Task: estimate the r2SCAN ΔSCF on r2SCAN+rVV10 geometries result for an O atom (bonded to S) of intact adsorbed MeSO3H on Mo(110)-(2×1) with 0.5 ML of O in threefold hollow sites (adsorbate coverage of 0.89 per nm²) (remark: its lab check passed, but had no case like this; at best metastable, as a reacted form is lower).
Answer: binding energy E_b of the oxygen 1s level with respect to the Fermi energy after calibration to one experimental line 532.23 eV